InGaZnO4 in the R3m structure with 11.1% Ta occupancy of the In positions (dopant density 1.4×10²¹ cm⁻³), crystal with Ga and Zn in separate layers, periodic array of neutral dopants, at the undoped r2SCAN lattice, no spin-orbit coupling by TASK on r2SCAN geometries (remark: not checked against measurements; its carriers are neither clearly free nor bound) → doping-induced valence band edge shift (aligned at the host cores) 0.019 eV, Bloch spectral weight of the VB edge 98 %, projection of the VBM state onto Ta 0.0 %, conduction-band shift ΔEc relative to the undoped crystal, aligned at the host cores -0.070 eV, Bloch character retained by the conduction band edge 98 %, projection of the CBM state onto Ta 2.1 %
AbA-BcB-CbC-BcB-stacked 4-layer MoS2, sites lettered from the bottom, anions in capitals by optB86b-vdW (remark: not checked against measurements) → in-plane lattice constant held at the single-layer value 3.161 Å, binding energy per interface between layers 25.30 meV Å⁻², electrostatic potential difference (vacuum above minus vacuum below) -59.2 mV, out-of-plane polarization P_2D (positive upward) -0.524 pC/m
baddeleyite (ZrO2), pair made of a hydrogen interstitial and an yttrium-for-zirconium substitution, charge 0, C1 symmetry, local vibrational mode: the highest of 2, mainly a stretch of O-H by PBEsol at r2SCAN's lattice → harmonic frequency ω 3315 cm^-1
hydroxylated m-HfO2(001) slab with 7.6 bridge-bonded OH per nm² of surface, surface O atom (bonded to H and 2 Hf, and to Mo of the adsorbate; 0.2 Å above the adsorbate-free surface's top heavy atom) beside the adsorbed product of the step O-H* + MoO2Cl2 → O-MoO2Cl* + HCl, coverage 0.95 per nm² by r2SCAN ΔSCF on r2SCAN+rVV10 geometries (remark: its lab check passed, but had no case like this; the product may have lower forms) → O 1s XPS binding energy referred to the vacuum level of the surface before adsorption and calibrated to a single measured peak 537.33 eV, ΔEB(O 1s) relative to the substrate line 2.02 eV, initial-state O 1s chemical shift referenced to the substrate signal 1.11 eV, final-state component of the O 1s CLS (referenced to the substrate line) 0.91 eV